Calculated properties

Q: What does r2SCAN give for rhombohedral MgAu6Zn8 (R-3)?
A: The number of electrons in occupied 5d states per Au atom is 9.8, the Au 5d-band center vs. E_F (occupied states) is -5.13 eV, the number of electrons in occupied 3d states per Zn atom is 10 and the Zn 3d-band center vs. E_F (occupied states) is -7.46 eV.

Task: estimate the r2SCAN result for Ca2ZrIr4Ga3 (P-4m2).
Answer: number of electrons in occupied 4d states per Zr atom 2.9, Zr 4d-band center vs. E_F (occupied states) -2.80 eV, number of electrons in occupied 5d states per Ir atom 8.2, Ir 5d-band center vs. E_F (occupied states) -2.45 eV, number of electrons in occupied 4s states per Ga atom 1.3 and Ga 4s-band center vs. E_F (occupied states) -6.93 eV

Task: estimate the r2SCAN result for cubic TiFeCoGe (F-43m).
Answer: number of electrons in occupied 4s states per Ge atom 1.4, Ge 4s-band center vs. E_F (occupied states) -10.30 eV, number of electrons in occupied 4p states per Ge atom 3.3 and Ge 4p-band center vs. E_F (occupied states) -4.59 eV

Q: What does r²SCAN+rVV10 give for monoclinic TeF4 (tellurium(IV) fluoride) (C2/c)?
A: The number of electrons in occupied 5s states per Te atom is 1.6, the mean energy of the filled tellurium 5s states measured from the valence band edge is -7.39 eV, the number of electrons in occupied 5p states per Te atom is 1.5, the mean energy of the filled tellurium 5p states measured from the valence band edge is -4.30 eV, the number of electrons in occupied 2p states per F atom is 5.6 and the mean energy of the filled fluorine 2p states measured from the valence band edge is -2.85 eV.

Q: What does r2SCAN give for Li4RuPdGa2 (P-4m2)?
A: The number of electrons in occupied 4d states per Ru atom is 7.7, the Ru 4d-band center vs. E_F (occupied states) is -1.75 eV, the number of electrons in occupied 4d states per Pd atom is 9.5, the Pd 4d-band center vs. E_F (occupied states) is -3.17 eV, the number of electrons in occupied 4s states per Ga atom is 1.3 and the Ga 4s-band center vs. E_F (occupied states) is -6.66 eV.

Task: estimate the r2SCAN result for Au5GeBi (P4/mmm).
Answer: number of electrons in occupied 5d states per Au atom 9.7, Au 5d-band center vs. E_F (occupied states) -4.48 eV, number of electrons in occupied 4s states per Ge atom 1.8, Ge 4s-band center vs. E_F (occupied states) -7.96 eV, number of electrons in occupied 4p states per Ge atom 2.8 and Ge 4p-band center vs. E_F (occupied states) -4.17 eV

Q: What does r²SCAN+rVV10 give for triclinic Tl3SbS4 (P-1)?
A: The number of electrons in occupied 3p states per S atom is 4.6 and the mean energy of the filled sulfur 3p states measured from the valence band edge is -2.09 eV.

Task: estimate the r2SCAN result for Y2ZrIn (P4/mmm).
Answer: number of electrons in occupied 5p states per In atom 2.3 and In 5p-band center vs. E_F (occupied states) -2.02 eV

Q: What does r2SCAN give for trigonal NbW3Be8 (P3m1)?
A: The number of electrons in occupied 4d states per Nb atom is 4.1, the Nb 4d-band center vs. E_F (occupied states) is -2.13 eV, the number of electrons in occupied 5d states per W atom is 4.8 and the W 5d-band center vs. E_F (occupied states) is -2.35 eV.

Q: What does r²SCAN+rVV10 give for monoclinic Ba4PdTeI2 (P2/m)?
A: The number of electrons in occupied 5p states per Te atom is 5.4, the Te 5p-band center vs. E_F (occupied states) is -3.48 eV, the number of electrons in occupied 5p states per I atom is 5.7 and the I 5p-band center vs. E_F (occupied states) is -5.23 eV.

Q: What does r2SCAN give for trigonal SrIrTeO6 (P312)?
A: The number of electrons in occupied 2p states per O atom is 5.0 and the mean energy of the filled oxygen 2p states measured from the valence band edge is -4.15 eV.

Q: What does r²SCAN+rVV10 give for Y6BiAs4 (Cmcm)?
A: The number of electrons in occupied 4d states per Y atom is 2.0, the number of electrons in occupied 6s states per Bi atom is 1.6, the Bi 6s-band center vs. E_F (occupied states) is -11.23 eV, the number of electrons in occupied 6p states per Bi atom is 3.9, the Bi 6p-band center vs. E_F (occupied states) is -2.76 eV and the number of electrons in occupied 4s states per As atom is 1.5.

Task: estimate the r2SCAN result for CsTlZnF4 (P21/m).
Answer: number of electrons in occupied 3d states per Zn atom 9.9, mean energy of the filled zinc 3d states measured from the valence band edge -3.68 eV, number of electrons in occupied 2p states per F atom 5.7 and mean energy of the filled fluorine 2p states measured from the valence band edge -2.50 eV

Q: What does r²SCAN+rVV10 give for hexagonal AuBi (P63/mmc)?
A: The number of electrons in occupied 5d states per Au atom is 9.6, the Au 5d-band center vs. E_F (occupied states) is -4.97 eV, the number of electrons in occupied 6s states per Bi atom is 1.9, the Bi 6s-band center vs. E_F (occupied states) is -11.12 eV, the number of electrons in occupied 6p states per Bi atom is 3.3 and the Bi 6p-band center vs. E_F (occupied states) is -3.36 eV.

Task: estimate the r2SCAN result for trigonal La2Au12Si7 (P-3).
Answer: number of electrons in occupied 5d states per La atom 2.2, La 5d-band center vs. E_F (occupied states) -3.17 eV, number of electrons in occupied 4f states per La atom 0.2, La 4f-band center vs. E_F (occupied states) -2.25 eV, number of electrons in occupied 5d states per Au atom 9.6 and Au 5d-band center vs. E_F (occupied states) -5.42 eV

Task: estimate the r2SCAN result for V4CAs2N (P-3m1).
Answer: number of electrons in occupied 4p states per As atom 3.6, As 4p-band center vs. E_F (occupied states) -4.12 eV, number of electrons in occupied 2p states per N atom 4.1 and N 2p-band center vs. E_F (occupied states) -6.21 eV

Task: estimate the r2SCAN result for rhombohedral Pb2O3 (dilead trioxide) (R-3c).
Answer: number of electrons in occupied 6s states per Pb atom 1.4, mean energy of the filled lead 6s states measured from the valence band edge -6.28 eV, number of electrons in occupied 6p states per Pb atom 0.9, mean energy of the filled lead 6p states measured from the valence band edge -3.33 eV, number of electrons in occupied 2p states per O atom 4.9 and mean energy of the filled oxygen 2p states measured from the valence band edge -2.21 eV

Task: estimate the r2SCAN result for cubic ZrCrCo4 (F-43m).
Answer: number of electrons in occupied 4d states per Zr atom 3.3, Zr 4d-band center vs. E_F (occupied states) -2.53 eV, number of electrons in occupied 3d states per Cr atom 5.0, Cr 3d-band center vs. E_F (occupied states) -1.55 eV, number of electrons in occupied 3d states per Co atom 7.7 and Co 3d-band center vs. E_F (occupied states) -2.73 eV

Task: estimate the r2SCAN result for monoclinic LaTaSe3 (C2/m).
Answer: number of electrons in occupied 5d states per La atom 1.9, number of electrons in occupied 4f states per La atom 0.2, La 4f-band center vs. E_F (occupied states) -2.21 eV, number of electrons in occupied 5d states per Ta atom 3.9, Ta 5d-band center vs. E_F (occupied states) -2.60 eV and number of electrons in occupied 4p states per Se atom 4.5

Task: estimate the r2SCAN result for CaGeSe2 (P4/mmm).
Answer: number of electrons in occupied 4s states per Ge atom 1.9, mean energy of the filled germanium 4s states measured from the valence band edge -7.32 eV, number of electrons in occupied 4p states per Ge atom 1.9, number of electrons in occupied 4p states per Se atom 4.9 and mean energy of the filled selenium 4p states measured from the valence band edge -2.72 eV

Q: What does r²SCAN+rVV10 give for monoclinic Rb2Ra3Br8 (C2/m)?
A: The number of electrons in occupied 4p states per Rb atom is 6.0, the mean energy of the filled rubidium 4p states measured from the valence band edge is -8.85 eV, the number of electrons in occupied 4p states per Br atom is 5.8 and the mean energy of the filled bromine 4p states measured from the valence band edge is -0.60 eV.

Q: What does r2SCAN give for monoclinic CsCmW2O8 (C2/c)?
A: The number of electrons in occupied 5p states per Cs atom is 5.9, the mean energy of the filled cesium 5p states measured from the valence band edge is -5.84 eV, the Cm 6d orbital occupancy per atom is 1.1, the centroid of the occupied Cm 6d PDOS (VBM set to zero) is -3.11 eV, the Cm 5f orbital occupancy per atom is 7.1 and the centroid of the occupied Cm 5f PDOS (VBM set to zero) is -0.50 eV.

Task: estimate the r2SCAN result for Rh4Al21 (Cmce).
Answer: number of electrons in occupied 4d states per Rh atom 8.5, Rh 4d-band center vs. E_F (occupied states) -3.80 eV, number of electrons in occupied 3p states per Al atom 2.1 and Al 3p-band center vs. E_F (occupied states) -3.95 eV

Task: estimate the r2SCAN result for tetragonal NiPd12In3 (P4/mmm).
Answer: number of electrons in occupied 5p states per In atom 1.9 and In 5p-band center vs. E_F (occupied states) -3.65 eV